First-principles data

YNbO4 (P21), -0.8% (100) biaxial strain by GW (G0W0@PBE) → calculated smallest direct gap 4.132 eV; vs experiment: unstrained YNbO4 (C2/c): band gap 4.1 eV
Ag3NO4 (P-43n) by HSEsol → calculated band gap 1.34 eV
Ca2RuTaO6 (I4/m) by GGA-PBE → volume 12.1 Å³ per atom
InAl3As4 (P-43m) by GGA-PBE → volume 24.9 Å³ per atom
Sn3GeSSe7, sheet, isotropic in-plane strain of -1% by HSE06+D3(BJ) (remark: doubtful) → ionization energy 6.32 eV
NbW3AlN5 (P3m1) by PW91 → density of states within about 0.2 eV of the Fermi level 0.411 states/eV per atom
HfZrTi2O8 (C222), uniaxially strained by +1.6% along [001] by GGA-PBE (remark: doubtful) → hole mass (harmonic mean over directions) 2.541 m_e
CuAu-I ordered InGaAs2 (P-4m2) by DFT-LDA → calculated band gap 0.00 eV; vs experiment: Ga0.5In0.5As (alloy): band gap 0.8 eV (polycrystal, 100 K, direct, n = 5e16 to 2.5e18 cm-3, photoconductivity)
ZrSnO4 (Cmmm) by SCAN → calculated band gap 2.73 eV
Al2Ga4P3As3 (P1) by HSEsol → calculated smallest direct gap 2.182 eV
TiSiC2 (R3m), +1% (0001) biaxial strain by PET-MAD-S 1.6+D3(BJ) (machine-learned potential) → energy relative to the unstrained cell 2.896 meV/atom, mean in-plane stress, positive in tension 3.998 GPa
CdZnSeTe (R3m), +0.8% biaxial strain in the (0001) plane by mBJ → calculated smallest direct gap 1.842 eV